First-principles data

According to r2SCAN+rVV10, (001)-oriented polar orthorhombic Hf0.5Zr0.5O2 (space group Pca2_1) between short-circuited nitrogen-terminated TiN(111) electrodes (N = 8 cation planes, ordered alloy, strained rock-salt TiN fitted to the film, atomically sharp single-domain model, polarization referenced to cubic fluorite, plane index rising from the interface P points away from) (remark: not checked against measurements; an electrode reconstructed) has a mean cation Bader charge in cation plane 1 of 2.62 e, a mean cation Bader charge in cation plane 2 of 2.67 e, a mean cation Bader charge in cation plane 3 of 2.67 e, a mean cation Bader charge in cation plane 4 of 2.67 e, a mean cation Bader charge in cation plane 5 of 2.67 e and a mean cation Bader charge in cation plane 6 of 2.67 e. According to r2SCAN+rVV10, a shorted FeCAP made of (001)-oriented Pca21 Hf0.5Zr0.5O2 and Nb(110) electrodes (8 cation planes thick, ordered alloy, bcc Nb strained to fit the film, abrupt single-domain model, polarization counted from cubic fluorite, polarized from bottom to top, with one O moved from the film's outermost layer into the electrode at the bottom interface, one per 79 Å², neutral cell, planes counted from the interface that the polarization points away from) (remark: not checked against measurements) has a mean cation Bader charge in cation plane 1 of 2.28 e, a mean cation Bader charge in cation plane 2 of 2.67 e, a mean cation Bader charge in cation plane 3 of 2.67 e, a mean cation Bader charge in cation plane 4 of 2.67 e, a mean cation Bader charge in cation plane 5 of 2.67 e and a mean cation Bader charge in cation plane 6 of 2.67 e.